First-principles data

We ran DFT-HSE06 on La on Zr's site next to interstitial H in ZrSiO4 [I41/amd] (charge +2, spin 1, about C1 symmetry, nucleus: H with 1 O at 0.99 Å and 1 La at 2.67 Å, part of the defect, 6.53 Å from the atom with the most spin) (remark: the defect's images may have set the spin's place) and found that its ¹H principal hyperfine coupling constant (smallest in magnitude) is -0.19 MHz, its ¹H hyperfine parameter A2 (principal values ordered by magnitude) is -0.27 MHz and its ¹H HFC Azz (principal value of largest magnitude) is 0.38 MHz.
When the H interstitial neighboring Ta on the Hf site in m-HfO2 (charge -1, spin 1/2, about C1 symmetry, nucleus: H with 1 Ta at 1.79 Å and 1 Hf at 2.18 Å, part of the defect, 1.79 Å from the atom with the most spin) is calculated with DFT-HSE06, the ¹H principal hyperfine coupling constant (smallest in magnitude) is -9.25 MHz, the ¹H hyperfine parameter A2 (principal values ordered by magnitude) is -30.8 MHz and the ¹H HFC Azz (principal value of largest magnitude) is -32.4 MHz.